DFT results

compound	symmetry	system	theory	energy relative to the P6/mmm structure [meV/atom]
LaRu₃Si₂	P6/mmm	relaxed from P63/mcm	SevenNet-0 (machine-learned potential)	-0.01